First-principles data

Q: What does GGA-PBEsol give for WMoO6 in P4mm ((001)-plane biaxial strain: -1%)?
A: The volume is 14 Å³ per atom.

Q: What does LAK give for CaBaPH in P6_3mc?
A: The formation energy is -1.0 eV per atom.

Task: estimate the LDA (VWN) result for Np in Pnma.
Answer: density of states within about 0.2 eV of the Fermi level 2.088 states/eV per atom

Task: estimate the HSE result for Mn2Mg2S3Se in Cm.
Answer: formation energy -1.3 eV per atom

Q: What does MS2 give for half-Heusler PtTiGe in F-43m?
A: The hole mass (harmonic mean over directions) is 0.646 m_e.

Task: estimate the GGA-PBEsol result for CoFe3N4 in P-43m (remark: doubtful: two programs disagree under PBEsol).
Answer: formation energy -0.2 eV per atom

Q: What does rev-vdW-DF2 give for NbSe2 in R3m?
A: The density of states within about 0.2 eV of the Fermi level is 0.715 states/eV per atom.

Task: estimate the GGA-PBEsol result for NiLiNa2H6 in Fm-3m.
Answer: Poisson's ratio (Hill average) 0.196, longitudinal speed of sound in a polycrystal 6.021 km/s, transverse speed of sound in a polycrystal 3.704 km/s and elastic Debye temperature 590.6 K

Task: estimate the r²SCAN result for Al2Cu5 in I4/mmm (at 2.5 gigapascals).
Answer: reflectance at 589 nm 70.93 %, refractive index at 589 nm 1.127, extinction coefficient at 589 nm 3.315, refractive index at 193 nm 1.248 and extinction coefficient at 193 nm 1.920

Task: estimate the r²SCAN result for ScPt6Ag in P4/mmm (+1.6% biaxial strain in the (001) plane, other dimensions held).
Answer: mean distance to the nearest neighbour 2.829 Å, shortest distance from Sc to its first shell of neighbours 2.822 Å and longest distance from Sc to its first shell of neighbours 2.848 Å

Task: estimate the AM05 result for Sn5Ge10C in P3m1.
Answer: density of states within about 0.4 eV of the Fermi level 0.161 states/eV per atom

Task: estimate the r²SCAN-L result for TaNb2 in Cmmm (remark: doubtful: it includes the strain energy of another functional's geometry).
Answer: formation energy 0.0 eV per atom